Simulation summary

At the DFT-r2SCAN level, vanadium incorporated on the Ga sublattice in wurtzite gallium(III) nitride shows an unpaired electron number in the q = +2 state of 0.0, an unpaired electron number in the q = +1 state of 1, an unpaired electron number in the q = 0 state of 2, a μ_V in the PAW sphere at defect charge state q = +1 of 0.96 μB and a μ_V in the PAW sphere at defect charge state q = 0 of 1.80 μB. At the ωB97M-V/SMD//B3LYP-D4 level, the aqueous cleavage of the Si-Si bond of SiH3-SiH3 (a cluster model of silicon) by HF with HCl (3 additional explicit water molecules, 1 M preassociated etchant, direct pathway without adduct formation) (remark: this method missed its lab check) shows a Gibbs free energy of the reactant complex relative to the separated reactants at 25 °C of 30.6 kJ/mol, a Gibbs energy at 25 °C of the activated complex (forming Si···F, breaking Si···Si, transfer of 2 H) minus that of the isolated reactants of 114.4 kJ/mol and a Gibbs energy ΔG of the post-reactive complex relative to the reactants at infinite separation (25 °C) of -71.8 kJ/mol. According to r²SCAN on r²SCAN+rVV10 geometries, a Zr atom (in C12H34N4Zr; bonded to 4 N, and to O of the surface) of reacted Zr(NEtMe)4 (turned into C12H34N4Zr (with H2 from the slab, on O)) on amorphous SiO<sub>2</sub> with 4.1 OH groups/nm² (adsorbate coverage of 0.69 per nm²) (remark: one small patch, and a learned potential made the glass; the surface is metastable, as it has a lower form; other products may be lower) has a Bader charge on Zr in the ground state of 2.44 e, a final-state partial charge on Zr from Bader analysis, including the charge of the core hole of 2.39 e and a screening electrons gained by the adsorbate with the core hole (Bader count, which overstates charge transfer) of 0.20. According to r²SCAN+rVV10, ZrO<sub>2</sub>:Y,Ta (6.25 and 6.25 cat%, respectively) in the monoclinic P21/c phase (polar-phase (001) in-plane lattice, ε<sub>∥</sub> = -2%, this phase in its lowest-energy epitaxial orientation, single quasirandom Zr<sub>28</sub>Y<sub>2</sub>Ta<sub>2</sub>O<sub>64</sub> supercell) has a mass per unit volume of 6.266 g/cm^3 and an ω<sub>eff</sub> of the polar phonons of 363 cm^-1. According to DFT (LDA), wurtzite ZnO with 8.33% Li and 8.33% Al on the cation sublattice (zero stress, single Zn<sub>40</sub>Li<sub>4</sub>Al<sub>4</sub>O<sub>48</sub> SQS, monodomain state) (remark: not checked against measurements) has a piezoelectric stress constant e33 of 1.27 C/m2, a piezoelectric stress constant e31 of -0.69 C/m2, a piezoelectric stress constant e15 of -0.50 C/m2 and an effective piezoelectric stress coefficient e<sub>31</sub>,f of a clamped film of -1.35 C/m2. At the RPBE//rev-vdW-DF2 level, the dissociative step NO → N + O with all species adsorbed on N/Ti-terminated TiN(100) (remark: not checked against measurements) shows an energy change of the surface reaction, each species adsorbed on its own of -1.21 eV. At the HSE06 on r²SCAN geometries level, an O atom (neighbours Ga at 1.91 Å (which has 3 O), Zn at 1.92 Å (4 O), Zn at 1.94 Å (3 O), Zn at 2.09 Å (4 O); 2.81 Å from the defect) at an O vacancy (charge +1; the missing O was bonded to 1 In, 1 Ga and 1 Zn; nearest metals Ga at 1.6 Å, Zn at 2.4 Å, In at 3.3 Å, Zn at 3.3 Å and Zn at 3.4 Å) in a-InGaZnO<sub>4</sub> (low density, 5.24 g/cc) (remark: a learned potential made the glass; this form is never the stable one in HSE06) shows a l = 0 component of the spin population in the atom's PAW augmentation sphere of 0.008 electrons and a spin-up minus spin-down p occupancy of the atom's PAW sphere of 0.062 electrons. According to PBEsol on HSE06 geometries, a substitutional Tc atom in diamond cubic silicon (No. 227) (charge 0, spin 1/2, about D2d symmetry, nucleus: Si with 3 Si at 2.36 Å and 1 Tc at 2.37 Å, 2.37 Å from the atom with the most spin, mean of 4 alike) (remark: another electronic state than HSE06's; not a gapped ground state in this method; the isotropic part lacks core polarization) has a Fermi-contact hyperfine coupling a for silicon-29 of 0.19 MHz and an anisotropic ²⁹Si hyperfine constant b (A∥ = a + 2b) of 0.16 MHz.